- wurtzite ZnS in P63mc: DFT (PBEsol) lowest optical phonon frequency at Γ (imaginary shown as negative) 69.11 cm-1, relative permittivity εr (electronic contribution, averaged over directions) 5.990, directionally averaged long-wavelength refractive index 2.447, birefringence (ne − no) 0.025; vs measured: ZnS (phase not stated): electronic permittivity 5.14 (298 K), refractive index 2.356 (Ag-activated); ZnS (wurtzite, P63mc): size of the birefringence 0.004 (single crystal, at 1400 nm)
- tetragonal SrCaZr2O6 in P4/mmm: DFT (PBE) lowest optical phonon frequency at Γ (imaginary shown as negative) -149.7 cm-1
- tetragonal LaFeSi in P4/nmm, +0.5% uniaxial strain along [110]: MACE-MPA-0 (machine-learned potential) lowest optical phonon frequency at Γ (imaginary shown as negative) 82.73 cm-1
- rhombohedral ScInN2 in R-3m, -1.5% uniaxial strain along [0001]: r2SCAN meta-GGA lowest optical phonon frequency at Γ (imaginary shown as negative) 144.1 cm-1
- tetragonal KNbO3 in P4mm, -2.4% biaxial strain in the (001) plane, other dimensions held: DFT (PBE) lowest optical phonon frequency at Γ (imaginary shown as negative) 123.0 cm-1, relative permittivity εr (electronic contribution, averaged over directions) 5.293, directionally averaged long-wavelength refractive index 2.301, birefringence (ne − no) -0.291; vs measured: unstrained KNbO3 (Amm2): electronic permittivity 4.5 (single crystal, at 1060 nm, square of refractive index at 1.06 um), refractive index 2.2912 (single crystal, at 600 nm); unstrained KNbO3 (orthorhombic, Amm2): size of the birefringence 0.1789 (single crystal, at 532 nm)
- FeNi7 in Cmmm: PET-OMat-S (machine-learned potential) lowest optical phonon frequency at Γ (imaginary shown as negative) 139.4 cm-1
- orthorhombic TiMoCoAl in Pmmm, +3% biaxial strain in the (010) plane: PET-OMat-S (machine-learned potential) lowest optical phonon frequency at Γ (imaginary shown as negative) 108.4 cm-1
- Sc3AlN4 in R-3m: MACE-MPA-0 (machine-learned potential) lowest optical phonon frequency at Γ (imaginary shown as negative) 150.7 cm-1
- L10 NiCu in P4/mmm, -2.4% biaxial strain in the (001) plane, other dimensions held: r2SCAN meta-GGA lowest optical phonon frequency at Γ (imaginary shown as negative) 209.6 cm-1
- WS2, atomically thin sheet, +0.5% uniaxial strain along a shortest lattice vector: r2SCAN meta-GGA lowest optical phonon frequency at Γ (imaginary shown as negative) 292.6 cm-1
- MoSSe in P-6m2, -2.4% uniaxial strain along [1-100], other dimensions held: GFN1-xTB (tight binding) (remark: doubtful: it relaxed to a cell whose proportions differ from the given one's by over 8%) lowest optical phonon frequency at Γ (imaginary shown as negative) 19.87 cm-1
- fluorite HfO2: DFT (PBE) lowest optical phonon frequency at Γ (imaginary shown as negative) 224.3 cm-1